a-Al2O3 functionalized with OH at 7.2 groups/nm², F atom (bonded to Al of the surface) of reacted F2 (split into 2 × F (on Al)), coverage 0.90 per nm²; r²SCAN ΔSCF on r²SCAN+rVV10 geometries (remark: not checked against measurements; one small patch, and a learned potential made the glass; the surface is metastable, as it has a lower form; other products may be lower); F 1s binding energy shift relative to F bonded to F in gas-phase F2: -6.36 eV; F 1s core-level shift in the initial-state approximation (referenced to F bonded to F in gas-phase F2): -4.87 eV; F 1s final-state shift with respect to F bound to F in gas-phase F2: -1.49 eV
Si, F(i)-F(i) associate, charge 0, atom: F with 2 Si at 1.74 to 2.13 Å and 1 F at 2.19 Å, part of the defect; r²SCAN ΔSCF (remark: such values missed their lab check, which had only other elements; one k-point can split like atoms by about 0.3 eV); F 1s core-level binding energy shift relative to interstitial F in charge state +1: -2.18 eV; initial-state contribution to the F 1s core-level shift relative to interstitial F in charge state +1: -1.92 eV; final-state screening term in ΔEB(F 1s) relative to F_i(q = +1): -0.26 eV